Computed values

Task: estimate the r2SCAN + spin-orbit coupling result for Br3 In1 Zn1 (space group P1, no. 1).
Answer: VB spin splitting 10 meV, k-linear spin-splitting coefficient of the valence band 0.18 eV Å and conduction-band spin splitting 73 meV

Q: What does r2SCAN + spin-orbit coupling give for SrSnOSe (space group Pnma)?
A: The VB spin splitting is 0.00 meV, the k-linear spin-splitting coefficient of the valence band is 0.00 eV Å, the conduction-band spin splitting is 0.00 meV and the coefficient α of the linear-in-k spin splitting in the conduction band is 0.00 eV Å.

Task: estimate the r2SCAN + spin-orbit coupling result for Np1 O6 Rb2 Tl3 (space group C2/m, no. 12).
Answer: VB spin splitting 0.00 meV, k-linear spin-splitting coefficient of the valence band 0.00 eV Å, conduction-band spin splitting 0.00 meV and coefficient α of the linear-in-k spin splitting in the conduction band 0.00 eV Å

Task: estimate the r2SCAN + spin-orbit coupling result for Na4 Ra3 Sb4 (space group Immm, no. 71).
Answer: VB spin splitting 0.00 meV, k-linear spin-splitting coefficient of the valence band 0.00 eV Å, conduction-band spin splitting 0.00 meV and coefficient α of the linear-in-k spin splitting in the conduction band 0.00 eV Å

Task: estimate the r2SCAN + spin-orbit coupling result for N3 P1 Ti1 (space group P-1, no. 2).
Answer: VB spin splitting 0.00 meV, k-linear spin-splitting coefficient of the valence band 0.00 eV Å, conduction-band spin splitting 0.00 meV and coefficient α of the linear-in-k spin splitting in the conduction band 0.00 eV Å

Task: estimate the r2SCAN + spin-orbit coupling result for Be1 P2 (space group P21/c, no. 14).
Answer: VB spin splitting 0.00 meV, k-linear spin-splitting coefficient of the valence band 0.00 eV Å, conduction-band spin splitting 0.00 meV and coefficient α of the linear-in-k spin splitting in the conduction band 0.00 eV Å

Task: estimate the r2SCAN + spin-orbit coupling result for C12H13N3O2S (space group P-1).
Answer: VB spin splitting 0.00 meV, k-linear spin-splitting coefficient of the valence band 0.00 eV Å, conduction-band spin splitting 0.00 meV and coefficient α of the linear-in-k spin splitting in the conduction band 0.00 eV Å

Q: What does r2SCAN + spin-orbit coupling give for Ca1 Cs2 O6 Te2 (space group R-3m, no. 166)?
A: The VB spin splitting is 0.00 meV, the k-linear spin-splitting coefficient of the valence band is 0.00 eV Å, the conduction-band spin splitting is 0.00 meV and the coefficient α of the linear-in-k spin splitting in the conduction band is 0.00 eV Å.

Task: estimate the r2SCAN + spin-orbit coupling result for NH4In(C2O4)2·2H2O (space group P6222, no. 180).
Answer: VB spin splitting 0.00 meV and conduction-band spin splitting 0.00 meV

Q: What does r2SCAN + spin-orbit coupling give for Ag2SiSe3 (space group P21/c)?
A: The VB spin splitting is 0.00 meV, the k-linear spin-splitting coefficient of the valence band is 0.00 eV Å, the conduction-band spin splitting is 0.00 meV and the coefficient α of the linear-in-k spin splitting in the conduction band is 0.00 eV Å.

Task: estimate the r2SCAN + spin-orbit coupling result for Ca1 F12 Sb2 (space group C2, no. 5).
Answer: VB spin splitting 0.00 meV and conduction-band spin splitting 0.00 meV

Q: What does r2SCAN + spin-orbit coupling give for Ba1 Cu1 Te3 Y1 (space group Cmcm, no. 63)?
A: The VB spin splitting is 0.00 meV, the k-linear spin-splitting coefficient of the valence band is 0.00 eV Å, the conduction-band spin splitting is 0.00 meV and the coefficient α of the linear-in-k spin splitting in the conduction band is 0.00 eV Å.

Q: What does r2SCAN + spin-orbit coupling give for Ag1 As1 O3 (space group C2/c, no. 15)?
A: The VB spin splitting is 0.00 meV, the k-linear spin-splitting coefficient of the valence band is 0.00 eV Å, the conduction-band spin splitting is 0.00 meV and the coefficient α of the linear-in-k spin splitting in the conduction band is 0.00 eV Å.

Q: What does r2SCAN + spin-orbit coupling give for Cu1 La1 Se2 (space group P21/c, no. 14)?
A: The VB spin splitting is 0.00 meV, the k-linear spin-splitting coefficient of the valence band is 0.00 eV Å, the conduction-band spin splitting is 0.00 meV and the coefficient α of the linear-in-k spin splitting in the conduction band is 0.00 eV Å.

Q: What does r2SCAN + spin-orbit coupling give for K2 Mg1 S4 Sn1 (space group I-4, no. 82)?
A: The VB spin splitting is 0.00 meV and the conduction-band spin splitting is 0.00 meV.

Task: estimate the r2SCAN + spin-orbit coupling result for KLaF4 (space group Pnma).
Answer: VB spin splitting 0.00 meV, k-linear spin-splitting coefficient of the valence band 0.00 eV Å, conduction-band spin splitting 0.00 meV and coefficient α of the linear-in-k spin splitting in the conduction band 0.00 eV Å

Q: What does r2SCAN + spin-orbit coupling give for Bi1 C1 Ca1 F1 O4 (space group Pcca, no. 54)?
A: The VB spin splitting is 0.00 meV, the k-linear spin-splitting coefficient of the valence band is 0.00 eV Å, the conduction-band spin splitting is 0.00 meV and the coefficient α of the linear-in-k spin splitting in the conduction band is 0.00 eV Å.

Q: What does r2SCAN + spin-orbit coupling give for As2 Ba3 Bi1 Na3 (space group P-62m, no. 189)?
A: The VB spin splitting is 0.00 meV and the conduction-band spin splitting is 0.00 meV.

Q: What does r2SCAN + spin-orbit coupling give for C21H17AsO (space group P21, no. 4)?
A: The VB spin splitting is 0.00 meV and the conduction-band spin splitting is 0.00 meV.

Task: estimate the r2SCAN + spin-orbit coupling result for Ag1 F6 P1 (space group Fm-3m, no. 225).
Answer: VB spin splitting 0.00 meV, k-linear spin-splitting coefficient of the valence band 0.00 eV Å, conduction-band spin splitting 0.00 meV and coefficient α of the linear-in-k spin splitting in the conduction band 0.00 eV Å

Q: What does r2SCAN + spin-orbit coupling give for Bi4 Cu4 S9 (space group Pnma, no. 62)?
A: The VB spin splitting is 0.00 meV, the k-linear spin-splitting coefficient of the valence band is 0.00 eV Å, the conduction-band spin splitting is 0.00 meV and the coefficient α of the linear-in-k spin splitting in the conduction band is 0.00 eV Å.

Q: What does r2SCAN + spin-orbit coupling give for C10H13NOS (space group P-1, no. 2)?
A: The VB spin splitting is 0.00 meV, the k-linear spin-splitting coefficient of the valence band is 0.00 eV Å, the conduction-band spin splitting is 0.00 meV and the coefficient α of the linear-in-k spin splitting in the conduction band is 0.00 eV Å.

Task: estimate the r2SCAN + spin-orbit coupling result for Co1 Sb1 Te1 (space group P213, no. 198).
Answer: VB spin splitting 11 meV and conduction-band spin splitting 4 meV

Task: estimate the r2SCAN + spin-orbit coupling result for BaLaSi4N7 (space group P63mc).
Answer: VB spin splitting 0.00 meV and conduction-band spin splitting 0.00 meV